Calculated properties

Task: estimate the MACE-MPA-0 (machine-learned potential) result for the (100) face of ZrPS [P4/nmm] (thickness t = 5.3 Å).
Answer: specific surface energy 1.1 J/m^2

Q: What does r2SCAN give for YCu4 [Fmmm]?
A: The cell parameter a is 4.493 angstrom, the unit-cell parameter b is 8.217 angstrom and the c lattice constant is 8.242 angstrom.

Task: estimate the r2SCAN result for Bi₃Sc₅SbTe [Cm].
Answer: average distance d_avg from Bi to the 6 nearest atoms 2.987 angstrom and average distance d_avg from Sb to the 6 nearest atoms 2.949 angstrom

Task: estimate the AM05 result for HfZr2 [P-62m].
Answer: density of states within about 0.4 eV of the Fermi energy 1.089 states/eV per atom

Task: estimate the MS-PBEl result for the (10-11) surface of CaMg3 [P63/mmc] (11.8 Å film).
Answer: density of states within about 0.2 eV of the Fermi energy 0.627 states/eV per atom

Q: What does r2SCAN give for Mg3CdIr4Rh4Al4 [P-43m] (remark: doubtful)?
A: The density of states within about 0.4 eV of the Fermi energy is 0.315 states/eV per atom.

Task: estimate the MS0 result for Cu₅Co₂ [Immm].
Answer: calculated band gap 0.0 eV

Q: What does MS0 give for the (100) face of Sn₂Zn₂Sr [P2₁/m] (thickness t = 18.7 Å)?
A: The density of states within about 0.2 eV of the Fermi energy is 0.274 states/eV per atom.

Q: What does HSE12s give for a neutral vacant In site (VIn) in InCu₄Gd [F4̄3m] (supercell of 24 atoms) (remark: doubtful: the k-mesh, or the interpolation on it, may be too coarse)?
A: The net spin magnetic moment per cell is 29 Bohr magnetons.

Task: estimate the PBEsol result for an In dopant on a Pd site (InPd) in δ-Al₃Pd₂ (1/18 substitution).
Answer: density of states within about 0.4 eV of the Fermi energy 0.224 states/eV per atom

Q: What does PBEsol give for the (010) face of Ir₂CaB₂ [Fddd] (thickness t = 4.6 Å)?
A: The calculated band gap is 0.0 eV.

Task: estimate the r2SCAN result for a neutral interstitial B atom (Bᵢ) in NbTi₄HfN₆ [Pm] (supercell of 24 atoms).
Answer: density of states within about 0.4 eV of the Fermi energy 0.387 states/eV per atom

Task: estimate the HSE06 result for the (100) face of BaLi₂SiTe₄ [I4̄2m] (thickness t = 11.2 Å).
Answer: conduction band minimum below the vacuum level 4.0 eV

Task: estimate the SOGGA result for BiSnAu₂In [C2/m].
Answer: cell volume per atom 24 Å^3/atom

Task: estimate the HSE06 result for the (100) face of ZrHf₄C₂N₃ [C2/m] (thickness t = 14.0 Å).
Answer: density of states within about 0.2 eV of the Fermi energy 0.183 states/eV per atom

Q: What does r²SCAN+D3(BJ) give for the (110) surface of VPdAu [I4mm] (13.6 Å film)?
A: The density of states within about 0.2 eV of the Fermi energy is 0.737 states/eV per atom, the DOS spin polarization near E_F is 52.79 % and the maximum site-projected spin moment is 2.441 Bohr magnetons.

Task: estimate the PBEsol result for a Sc dopant on an Y site (ScY) in orthorhombic TiYO₃ (1/8 substitution).
Answer: density of states within about 0.4 eV of the Fermi energy 0.397 states/eV per atom, DOS spin polarization near E_F 60.03 %, net spin magnetic moment per cell 7.962 Bohr magnetons and maximum site-projected spin moment 0.674 Bohr magnetons

Task: estimate the MACE-MPA-0 (machine-learned potential) result for the (112̄0) face of PtCoIr₂ [R3m] (thickness t = 5.4 Å).
Answer: specific surface energy 2.5 J/m^2

Q: What does PBEsol give for the (100) surface of ZrIrSi [Pnma] (9.8 Å film)?
A: The specific surface energy is 2.8 J/m^2.

Task: estimate the SOGGA result for IrPd3Zn4 [P4/mmm].
Answer: density of states within about 0.4 eV of the Fermi energy 0.292 states/eV per atom

Q: What does HSE12 give for the (110) face of Ni₅Sc₄Sr [P4/mmm] (thickness t = 6.8 Å)?
A: The electron work function is 3.1 eV.

Task: estimate the optB86b-vdW result for the (100) face of PdRh₂La₂ [P4/mbm] (thickness t = 11.0 Å).
Answer: electron work function 3.3 eV

Q: What does PBEsol give for a neutral Sb-on-Ni antisite (12-fold site) in MnNi5Sb [P4/mmm] (28-atom cell, from the pure elements)?
A: The E_form is 0.9 eV.

Task: estimate the PBEsol result for YIrZn [Cmcm].
Answer: density of states within about 0.4 eV of the Fermi energy 0.488 states/eV per atom